Simulation summary

Task: estimate the LAK on r²SCAN geometries result for a Ga atom (bonded to 4 O; 2.61 Å from the defect) at an O vacancy (charge +2; the missing O was bonded to 1 In, 1 Ga and 1 Zn; nearest metals Ga at 2.0 Å, Zn at 2.1 Å, In at 2.3 Å, Ga at 2.6 Å and Ga at 3.3 Å) in InGaZnO4 (amorphous, low density, 5.53 g/cm³) (remark: such values missed their lab check; a learned potential made the glass; includes a lasting rearrangement of the glass).
Answer: C_Q (e²qQ/h) of ⁷¹Ga 15.5 MHz